| Formula | System | Functional | Remark | Result |
|---|---|---|---|---|
| clean copper (111) surface | reaction MoO2(acac)2 → C10H13MoO6* + H* (by C-H scission; MoO2(acac)2 = bis(acetylacetonato)dioxomolybdenum), surface cell area 1.48 nm², p = 10 Pa | transition-state theory on rev-vdW-DF2//r2SCAN+rVV10 | this method missed its lab check on sticking probabilities; from a constrained structure, not a true saddle; with estimated vibrations | activation energy for reaction out of the adsorbed state from the Arrhenius equation at 250 °C 0.80 eV; log10 of the first-order rate constant for reaction of the adsorbed species, in s⁻¹, at 250 °C 3.7; base-10 logarithm of the reverse rate coefficient in s⁻¹ at 250 °C 6.2; log10 of the reactive sticking probability at 250 °C -2.8 |
| clean molybdenum (110) surface | reaction [C4H9S]* + MoO2(acac)2 → acac* + [C4H9S]MoO2(acac) (MoO2(acac)2 = bis(acetylacetonato)dioxomolybdenum) at a full inhibitor layer of butanethiol (bound by BuSH → C4H9S* + ½ H2; 5.9 per nm²), less one molecule per cell,, surface cell area 1.54 nm², p = 10 Pa | transition-state theory on r2SCAN+rVV10 | not checked against measurements; from a constrained structure, not a true saddle; the top may be a constrained point on the way into the layer; with estimated vibrations | log10(ν / s⁻¹) of the reaction out of the adsorbed state at 250 °C 12.1; log10 of the first-order rate constant for reaction of the adsorbed species, in s⁻¹, at 250 °C -16.8 |
| amine-functionalized monoclinic HfO₂(001) bearing 3.8 bridging NH₂ and 3.8 bridging OH groups per square nanometer | HfCl4 adsorbed on a full inhibitor layer of aniline (bound by aniline + NH2* → C6H6N* + NH3; 3.8 per nm²), surface cell area 1.06 nm² | r2SCAN+rVV10 | the slab has a lower form | smallest separation between an Hf atom of the molecule and an C atom of an inhibitor 2.61 Å; shortest distance from the molecule's Cl to the surface's Hf 2.79 Å; height of the precursor's Hf relative to the undisturbed layer's topmost non-H atom -0.9 Å; total Bader charge of the adsorbed molecule -0.21 e |
| amorphous Al2O3 with 7.2 OH per nm² | reaction MoCl5 → MoCl4* + Cl* at a full inhibitor layer of benzoic acid (bound by PhCOOH + OH* → C7H5O2* + H2O; 4.5 per nm²), 1.11 nm² cell | HSE06-D3(BJ)//r2SCAN+rVV10 | not checked against measurements; from a constrained structure, not a true saddle; one patch of a glass that a learned potential made; the slab has a lower form | E_TS − E(separated reactants) 4.14 eV; shift of the transition-state energy by the inhibitor, inhibited less uninhibited surface, each at its best site 6.10 eV |
| OCH₃-terminated α-cristobalite SiO₂(101) (4.9 OCH₃/nm²) | reaction MoCl5 → MoCl4* + Cl* (opening one of the surface's Si-O bonds), surface cell area 1.63 nm², p = 10 Pa | transition-state theory on HSE06-D3(BJ)//r2SCAN+rVV10 | r2SCAN+rVV10 missed its lab check on sticking probabilities; a lower path may exist; with estimated vibrations | log10 of the first-order rate constant for reaction of the adsorbed species, in s⁻¹, at 250 °C -18.0 |
| clean tungsten (110) surface | reaction HfCp2Cl2 → C10H9Cl2Hf* + H* (by C-H scission; HfCp2Cl2 = dichlorobis(cyclopentadienyl)hafnium) at a full inhibitor layer of aniline (bound by aniline → C6H6N* + ½ H2; 2.7 per nm²), less one molecule per cell,, surface cell area 1.48 nm², p = 10 Pa | transition-state theory on optB88-vdW//r2SCAN+rVV10 | not checked against measurements; assumes that the H is carried off; with estimated vibrations | lg(r_net / s⁻¹) per site, competing pathways excluded, T = 150 °C 4.1; lg(r_net / s⁻¹) per site, competing pathways excluded, T = 250 °C 4.1; lg(r_net / s⁻¹) per site, competing pathways excluded, T = 350 °C 3.9 |
| bare TiN(100) | reaction CCTBA → Co2(CO)5(C6H10)* + CO* (CCTBA = dicobalt hexacarbonyl tert-butylacetylene) at a full inhibitor layer of butanethiol (bound by BuSH → C4H9S* + ½ H2; 5.6 per nm²), 1.78 nm² cell, gas at 10 Pa | transition-state theory on optB88-vdW//r2SCAN+rVV10 | not checked against measurements; from a constrained structure, not a true saddle; its electronic state is in doubt; the reference layer relaxed to a lower form; with estimated vibrations | log10 of the first-order rate constant for reaction of the adsorbed species, in s⁻¹, at 250 °C -51.0 |
| a-WO₃ surface (4.1 OH nm⁻²) representing the native oxide of tungsten | reaction O-H* + HfCl4 → O-HfCl3* + HCl at a full inhibitor layer of 3-hexyne (bound by hexyne + H* → C6H11*; 2.7 per nm²), surface cell area 1.46 nm², p = 10 Pa | transition-state theory on optB88-vdW//r2SCAN+rVV10 | not checked against measurements; from a constrained structure, not a true saddle; one patch of a glass that a learned potential made; the products lie above the transition state; with estimated vibrations | activation energy for reaction out of the adsorbed state from the Arrhenius equation at 250 °C 1.10 eV; log10 of the first-order rate constant for reaction of the adsorbed species, in s⁻¹, at 250 °C 2.6; log10 of the reactive sticking probability at 250 °C -9.2 |
| bare Rh(111) | reaction Hf(NMe2)4 → Hf(NMe2)3* + NMe2* (Hf(NMe2)4 = tetrakis(dimethylamido)hafnium), 0.99 nm² cell | optB88-vdW//r2SCAN+rVV10 | not checked against measurements; its electronic state is in doubt; r2SCAN+rVV10's magnetism here may be an artefact | reaction energy to the adsorbed products, relative to the separated reactants -2.64 eV |
| bare Ru(0001) | reaction Hf(NMe2)4 → Hf(NMe2)3* + NMe2* (Hf(NMe2)4 = tetrakis(dimethylamido)hafnium) at a full inhibitor layer of benzenethiol (bound by PhSH → C6H5S* + ½ H2; 1.9 per nm²), 1.57 nm² cell, gas at 10 Pa | transition-state theory on rev-vdW-DF2//r2SCAN+rVV10 | not checked against measurements; an unconfirmed saddle; the inhibitors move aside, over an unknown barrier; with estimated vibrations | log10 of the first-order rate constant for reaction of the adsorbed species, in s⁻¹, at 250 °C -8.7 |
| clean cobalt (0001) surface | reaction C2H3O2* + H2O → AcOH + OH* at a full inhibitor layer of acetic acid (bound by AcOH → C2H3O2* + ½ H2; 6.8 per nm²), surface cell area 1.47 nm² | optB88-vdW//r2SCAN+rVV10 | r2SCAN+rVV10 missed its lab check on layers' densities and losses; from a constrained structure, not a true saddle | E_TS − E_IS, with the adsorbed state as initial state (IS) 0.55 eV; E_TS − E(separated reactants) -0.04 eV |
| a-Si₃N₄ slab terminated by NH₂ (4.3 nm⁻²) and NH (4.3 nm⁻²) | reaction [C9H21NO3Si]H* + HfCl4 → [C9H21NO3Si]HfCl3* + HCl at a full inhibitor layer of (3-aminopropyl)triethoxysilane (bound by APTES → SiC9H22NO3* + H*; 1.7 per nm²), surface cell area 1.16 nm² | ωB97M-V//r2SCAN+rVV10 | not checked against measurements; its edge-sharing tetrahedra may be unusually reactive; one patch of a glass that a learned potential made; the reference layer relaxed to a lower form; the slab has a lower form | ΔE_rxn (separated reactants → separated products) 0.07 eV |
| clean platinum (111) surface | reaction HfCl4 → HfCl3* + Cl* at a full inhibitor layer of butylphosphonic acid (bound by BuPO3H2 → PC4H10O3* + ½ H2; 4.8 per nm²), less one molecule per cell,, surface cell area 1.67 nm², p = 10 Pa | transition-state theory on r2SCAN+rVV10 | not checked against measurements; an unconfirmed saddle; the product can fall back, so it assumes a further step that takes 1 s; the reference layer relaxed to a lower form; with estimated vibrations | lg(r_net / s⁻¹) per site, competing pathways excluded, T = 150 °C -2.1; lg(r_net / s⁻¹) per site, competing pathways excluded, T = 250 °C -1.5; lg(r_net / s⁻¹) per site, competing pathways excluded, T = 350 °C -1.1 |
| hydroxylated wz-ZnO(0001) slab with a bridging OH surface density of 5.6 nm⁻² | reaction SiMe3(NMe2) → SiMe3* + NMe2* (SiMe3(NMe2) = (dimethylamino)trimethylsilane), surface cell area 1.08 nm², p = 10 Pa | transition-state theory on r2SCAN+rVV10 | this method missed its lab check on sticking probabilities; a lower path may exist; an unconfirmed saddle; includes a rearrangement of the surface; the polar slab has an unscreened field; the saddle may be that of another motion; with estimated vibrations | activation energy for reaction out of the adsorbed state from the Arrhenius equation at 250 °C 0.67 eV; log10 of the first-order rate constant for reaction of the adsorbed species, in s⁻¹, at 250 °C 5.2; log10 of the gross forward rate per site in s⁻¹ at 250 °C, not corrected for the reverse reaction -0.9 |
| bare W-terminated (0001) WC | reaction HfCp(NMe2)3 → C11H22HfN3* + H* (by C-H scission; HfCp(NMe2)3 = (cyclopentadienyl)tris(dimethylamido)hafnium), surface cell area 0.88 nm² | rev-vdW-DF2//r2SCAN+rVV10 | r2SCAN+rVV10 missed its lab check on barriers; crowded by its periodic images | E_TS − E_IS, with the adsorbed state as initial state (IS) 0.51 eV; E_TS − E(separated reactants) -2.65 eV |
| amorphous Ta2O5 with 4.7 OH per nm², carrying the product of Ru(PhEt)(Et-chd) → RuC8H12* + C8H10* (and then C8H10 leaves to the gas) | reaction Ru(Et-chd)* + H2 → Ru(H2)* + Et-chd (with the co-reactant's H-H bond parted), surface cell area 1.27 nm², p = 10 Pa | transition-state theory on rev-vdW-DF2//r2SCAN+rVV10 | not checked against measurements; a barrierless path may exist; a higher saddle may lie on the way; a lower path may exist; includes a rearrangement of the surface; one patch of a glass that a learned potential made; the precursor's own reaction is doubtful; the slab has a lower form | activation energy for reaction out of the adsorbed state from the Arrhenius equation at 250 °C 1.45 eV; log10 of the first-order rate constant for reaction of the adsorbed species, in s⁻¹, at 250 °C -0.7 |
| bare cubic TaN(100), distorted | reaction Hf(OiPr)4 → C12H27HfO4* + H* (by C-H scission, with the H going to the surface's N; Hf(OiPr)4 = tetraisopropoxohafnium), 1.54 nm² cell | optB88-vdW//r2SCAN+rVV10 | r2SCAN+rVV10 missed its lab check on barriers; a structure isn't fully relaxed; its electronic state is in doubt; the ideal slab's distortion is peculiar to this cell | E_TS − E_IS, with the adsorbed state as initial state (IS) 1.43 eV; E_TS − E(separated reactants) -3.07 eV |